Simulation summary

| Compound | Case | Theory | Remark | Result |
|---|---|---|---|---|
| amorphous HfO2 with 6.7 OH per nm² | reaction O-H* + ZnEt2 → O-ZnEt* + C2H6 (ZnEt2 = diethylzinc) at a full inhibitor layer of aniline (bound by aniline + OH* → C6H6N* + H2O; 4.2 per nm²), 1.19 nm² cell, gas at 10 Pa | transition-state theory on rev-vdW-DF2//r2SCAN+rVV10 | not checked against measurements; one patch of a glass that a learned potential made; with estimated vibrations | Arrhenius activation energy of the reaction from the adsorbed state at 250 °C 1.29 eV; log10 of the forward rate constant from the adsorbed state (s⁻¹) at 250 °C -1.3; log10 of the backward rate constant (s⁻¹) at 250 °C -4.5; log10 of the reaction probability per surface collision at 250 °C -14.9 |
| clean tungsten (110) surface | reaction Ta(NMe2)5 → Ta(NMe2)4* + NMe2* (Ta(NMe2)5 = pentakis(dimethylamido)tantalum) at a full inhibitor layer of butanethiol (bound by BuSH → C4H9S* + ½ H2; 6.1 per nm²), surface cell area 1.48 nm² | r2SCAN+rVV10 | not checked against measurements; a surface atom is drawn up, over an unknown barrier; from a constrained structure, not a true saddle; its electronic state is in doubt | E$_{TS}$ relative to the separated reactants 10.21 eV; activation energy from the adsorbed state 10.76 eV; inhibitor-induced shift in transition-state energy (inhibited minus uninhibited surface, each at its best site) 12.76 eV |
| clean ruthenium (0001) surface | tricarbonyl(trimethylenemethane)ruthenium adsorbed on a full inhibitor layer of butyltrihydroxysilane (bound by Si(nBu)(OH)3 → SiC4H11O3* + ½ H2; 5.1 per nm²), less one molecule per cell,, 1.57 nm² supercell, gas pressure 10 Pa | transition-state theory on optB88-vdW//r2SCAN+rVV10 | not checked against measurements; the reference layer relaxed to a lower form; with estimated vibrations | log10 of the equilibrium site occupancy (fraction of sites) by the intact molecule at 250 °C, neglecting reactions -7.7 |
| amorphous SiO2 with 4.1 OH per nm² | H2O adsorbed on a full inhibitor layer of octylphosphonic acid (bound by OctPO3H2 + OH* → PC8H18O3* + H2O; 4.1 per nm²), 1.45 nm² cell | HSE06-D3(BJ)//r2SCAN+rVV10 | r2SCAN+rVV10 missed its lab check on layers' densities and losses; one patch of a glass that a learned potential made; the reference surface relaxed to a lower form; the slab has a lower form | molecular adsorption energy (negative if bound) -0.85 eV |
| clean copper (111) surface | reaction HfCp(NMe2)3 → C11H22HfN3* + H* (by C-H scission; HfCp(NMe2)3 = (cyclopentadienyl)tris(dimethylamido)hafnium) at a full inhibitor layer of (dimethylamino)dimethyl(octyl)silane (bound by SiMe2(nOct)(NMe2) → SiC12H28N* + ½ H2; 1.3 per nm²), 1.48 nm² supercell, gas pressure 10 Pa | transition-state theory on rev-vdW-DF2//r2SCAN+rVV10 | not checked against measurements; the inhibitors move aside, over an unknown barrier; with estimated vibrations | Arrhenius activation energy of the reaction from the adsorbed state at 250 °C 1.33 eV; log10 of the forward rate constant from the adsorbed state (s⁻¹) at 250 °C -0.1; log10 of the reaction probability per surface collision at 250 °C -13.7 |
| O-terminated TiN(111) with 1 ML O on the sites of the next N layer and H on 1/3 of the O atoms | tricarbonyl(2,3-dimethylbutadiene)ruthenium adsorbed, surface cell area 0.93 nm² | r2SCAN+rVV10 | - | nearest-neighbour distance from the molecule's C to surface H 2.24 angstrom; q$_{Bader}$ of the adsorbed molecule 0.03 e |